Calculated properties

compound & space group & case & measured & theory & remark & result \\
\hline
Al3 Mo1 Ti4 & #8 & neutral molybdenum-on-aluminum antisite defect (MoAl) (next to 4 Al, 2 Mo and 6 Ti), supercell size: 32 atoms, reference: pure elements & - & PET-MAD-S 1.6 (machine-learned potential) & - & E$_{form}$ 0.80 eV \\
Co1 Cu1 Ni1 Ti1(110) surface & #99 & 6.3 Å thick film & - & LDA & - & magnetic moment per atom 0.08 μ_B/atom \\
Ni4 P2 Ti1 & #136 & - & - & r²SCAN & - & mean atomic volume 11.5 Å³ per atom \\
Rb2Hg2SnI4 & I4/mmm & - & - & r²SCAN & - & formation energy -1.03 eV/atom \\
As2 Cu2 Sr1(100) surface & #129 & 10.6 Å thick film & - & optPBE-vdW & - & WF 4.09 eV \\
ZrTi3C2S2 & P3m1 & neutral C vacancy (next to 6 Ti), 32-atom cell & - & PBEsol & - & near-Fermi-level density of states (DOS, window half-width ≈ 0.4 eV) 0.415 states/eV per atom \\
Cd2 Mg1 S3(010) surface & #71 & 10.7 Å thick film & - & HSE06 & - & computed band gap E$_{g}$ 1.83 eV \\
ScIn3Ga2Al4N10 & C2 & - & - & PBEsol & doubtful: it relaxed to a cell whose proportions differ from the given one's by over 8% & mean atomic volume 12.4 Å³ per atom \\
La1 Ru1(11-20) surface & #194 & 4.9 Å thick film & - & PBEsol & - & WF 2.27 eV \\
Sr5 Tl3 & #69 & neutral thallium vacancy (VTl) (site 1 of 3), thallium-rich, 32 atoms/cell & - & r²SCAN+SOC & doubtful: it includes the strain energy of another functional's geometry & E$_{form}$ 1.54 eV \\
B1 Li1 O3 Sr1 & #14 & substitutional germanium impurity at the boron site (GeB), 1 out of 4 & - & r²SCAN & - & net spin magnetization integrated over the cell 1 μB; highest spin magnetic moment among all atomic sites 0.140 μB \\
CaMnCl6 & C2 & - & - & BEEF-vdW & - & magnetic moment per atom 0.38 μ_B/atom \\
C3 Ge2 Si3 & #6 & substitutional indium impurity at the germanium site (InGe) (site 2 of 2), 1 out of 8 & - & r²SCAN & - & near-Fermi-level density of states (DOS, window half-width ≈ 0.4 eV) 0.113 states/eV per atom \\
Be6NiO8 & Fm-3m & - & - & PBEsol & - & conduction-band effective mass 0.83 m0 \\
Au3 Bi1 Sn3(0001) surface & #148 & 12.1 Å thick film & - & r²SCAN & - & near-Fermi-level density of states (DOS, window half-width ≈ 0.2 eV) 0.554 states/eV per atom \\
Nb2W4C3N3 & P3m1 & - & - & SevenNet-l3i5 (machine-learned potential) & - & formation energy -0.16 eV/atom \\
Ta2VO6 & P42/mnm & - & - & r²SCAN+rVV10 & not the ground state & highest spin magnetic moment among all atomic sites 2.194 μB \\
Cd2 Mg1 S1 Te2(010) surface & #8 & 6.6 Å thick film & - & PBEsol & - & VBM depth below vacuum 5.63 eV \\
S1 Sb4 Te2 & #166 & neutral antimony-on-sulfur antisite defect (SbS), cell size N$_{atoms}$ = 28 & - & r²SCAN+D3(BJ) & - & mean outward relaxation of the nearest neighbours around the defect 0.100 angstrom; largest displacement of a host atom 0.313 angstrom \\
Ge3Si3C4 & Imm2 & - & - & HSE06 & - & near-Fermi-level density of states (DOS, window half-width ≈ 0.4 eV) 0.086 states/eV per atom \\
Mn3 Sn1 & - & film with its surfaces parallel to the (10-10) planes, around 9 angstroms thick, outermost tin swapped out for platinum & - & HSEsol & - & computed band gap E$_{g}$ 0.00 eV \\
CdZn3S2Se2 & Cm & (010) surface, 7.9 Å film & - & HSE06 & - & surface energy γ 0.37 J m⁻² \\
GeO2 & Pna21 & (010) surface, 14.3 Å film & bulk GeO2 (rutile, P42/mnm): band gap 4.6 eV & BEEF-vdW & - & computed band gap E$_{g}$ 2.34 eV \\
Co1 Ni4 Pd1(11-20) surface & #156 & 3.8 Å thick film & - & HSEsol & doubtful: it includes the strain energy of another functional's geometry & surface energy γ 1.79 J m⁻² \\